1. SiO2/Si(001) under 1.5% biaxial compressive strain, mean line of the regular Si atoms inside the amorphous SiO2 in a stack: PBEsol ΔSCF on HSE06 geometries (remark: one small model of the interface; the frozen core made Si's shifts 12% too large in test molecules; includes this model's interface dipole) ΔBE(Si 2p) vs. the mean in the Si interior 3.92 eV